Computed values

Within r²SCAN, Ba3InTe2O9 (space group P-3m1) is found to have a CIELAB lightness of 51, an a* of -1, a b* (CIELAB color) of 18 and a chroma in the CIE L*a*b* colour space of 18.
Ca2NiPd3As4 (space group P-4m2) was studied in r²SCAN, where its CIELAB lightness equals 75, its a* equals 5, its b* (CIELAB color) equals 19 and its chroma in the CIE L*a*b* colour space equals 20.